## VW (space group #129)
DFT-r2SCAN results
total magnetic moment per atom: 0.00 μB per atom